Simulation summary

According to GGA-PBEsol, tetragonal AgAlSiS4 (I-4) has a bulk modulus B_0 of 43 GPa. According to r²SCAN, tetragonal Ta2Nb (I4/mmm) has a bulk modulus B_0 of 194 GPa. At the MACE-MPA-0 (machine-learned potential) level, tetragonal Ba2RuSnO6 (P4/mmm) shows a bulk modulus B_0 of 142 GPa. According to MACE-MPA-0 (machine-learned potential), AlB3N3P (R3m) has a bulk modulus B_0 of 235 GPa. According to PET-OMat-S (machine-learned potential), SrAl2Zn2Ga2 (R-3m) has a bulk modulus B_0 of 43 GPa. At the HISS level, monoclinic ordered AgInS0.5Se1.5 (C2) shows a bulk modulus B_0 of 53 GPa. According to MACE-MPA-0 (machine-learned potential), triclinic K6B2As3P (P1) has a bulk modulus B_0 of 19 GPa. At the EAM (force field) level, Ni5Pt3Al2 (Pm) shows a bulk modulus B_0 of 157 GPa. At the SevenNet-0 (machine-learned potential) level, tetragonal Li3AgBr4 (I-42m) shows a bulk modulus B_0 of 22 GPa. According to HSE, tetragonal ZrRu4Ga3 (P4/mmm) has a bulk modulus B_0 of 221 GPa. According to PET-MAD-S 1.6 (machine-learned potential), tetragonal HfV5W2 (I4/mmm) has a bulk modulus B_0 of 173 GPa. According to GGA-PBEsol, orthorhombic ordered Mg0.25Zn0.25Hg0.5Se0.25Te0.75 (Pmm2) has a bulk modulus B_0 of 44 GPa.